Task: estimate the r²SCAN result for tetragonal dimolybdenum nitride.
Answer: ρ 9.53 g/cc, atomisation energy per atom 5.67 eV atom⁻¹ and DOS at E_F 0.675 per eV per atom
When it is measured, the density is 9.3 g/cm³ (β, tetragonal).

Q: What does r²SCAN give for MoNb2Zn6 [Cmmm]?
A: The ρ is 8.31 g/cc, the energy above the convex hull of competing phases is 74 meV per atom, the atomisation energy per atom is 3.14 eV atom⁻¹ and the DOS at E_F is 0.40 per eV per atom.

Task: estimate the r²SCAN result for ScSi2O6 [P2/c].
Answer: ρ 2.75 g/cc, energy above the convex hull of competing phases 82 meV per atom and atomisation energy per atom 6.41 eV atom⁻¹

Q: What does r²SCAN give for MoN2Ti [P63/mmc]?
A: The ρ is 7.33 g/cc, the atomisation energy per atom is 6.01 eV atom⁻¹ and the DOS at E_F is 0.689 per eV per atom.

Task: estimate the SCAN result for Sr3As2 (tristrontium diarsenide) [R-3c].
Answer: ρ 3.73 g/cc

Task: estimate the r2SCAN+U result for Co3CuO4 [P21/m].
Answer: ρ 6.45 g/cc and energy above the convex hull of competing phases 45 meV per atom

Task: estimate the r2SCAN+rVV10 result for AgF2MoO4P [Cmcm].
Answer: ρ 4.30 g/cc, energy above the convex hull of competing phases 114 meV per atom and atomisation energy per atom 4.92 eV atom⁻¹

Q: What does r²SCAN give for InNZr [P4/nmm]?
A: The ρ is 7.22 g/cc, the atomisation energy per atom is 5.57 eV atom⁻¹ and the DOS at E_F is 0.35 per eV per atom.